First-principles data

RPBE run on an O vacancy near the interface of Al2O3 on cation-terminated In0.5Ga0.5As(001), 2.0 Å into the amorphous Al2O3 from interface 1, the upper cation-terminated (001) face of In0.5Ga0.5As against Al2O3, total charge 0, reaction: the O vacancy + H2 → 2 H on its cations (remark: one path at one site in one model; not checked against measurements) finished: forward barrier height = 0.68 eV, energy of the transition state relative to the final state = 1.42 eV, energy of the final state relative to the initial state = -0.74 eV
r2SCAN run on a Si dangling bond (backed by three Si) near the interface of HfO2 on Si(001), 0.7 Å into the Si from interface 2, the lower (001) face of Si against HfO2, total charge 0, reaction: Si• + H2S → Si-SH + H (remark: one path at one site in one model; a route with other bond changes is lower; the released atom ends up bonded, not free; the reactants have a lower arrangement; not checked against measurements) finished: forward barrier height = 0.19 eV
RPBE run on dangling bond of C3≡Si• type near the SiO2 interface with both polar faces of 4H-SiC (model 3), 0.6 Å into the 4H-SiC from interface 1, the Si face, (0001), of 4H-SiC against SiO2, total charge 0, reaction: Si• + H2O → Si-OH + H (remark: one path at one site in one model; the released atom ends up bonded, not free; the top is that of the reactants' approach, before the bond breaks; not checked against measurements) finished: forward barrier height = 0.04 eV, energy of the transition state relative to the final state = 1.97 eV
r2SCAN+rVV10 run on near-interface N dangling bond with three Ga back bonds for SiO2 on polar-oriented Al0.25Ga0.75N, 1.0 Å into the Al0.25Ga0.75N from interface 2, the N face, (000-1), of Al0.25Ga0.75N against SiO2, total charge 0, reaction: N-H + H′2 → N-H′ + HH′ (remark: one path at one site in one model; not checked against measurements) finished: forward barrier height = 3.38 eV, energy of the transition state relative to the final state = 3.38 eV, energy of the final state relative to the initial state = 0.00 eV
HSE06 run on O3≡Si• dangling bond near the SiO2/Si0.75Ge0.25(110) interface, with the Si0.75Ge0.25 pseudomorphically strained to Si, 4.3 Å into the amorphous SiO2 from interface 2, total charge 0, reaction: Si-H + H2O → Si-OH + H2 (remark: one path at one site in one model; may include a change elsewhere in the stack; not checked against measurements) finished: forward barrier height = 0.89 eV, energy of the transition state relative to the final state = 2.09 eV, energy of the final state relative to the initial state = -1.20 eV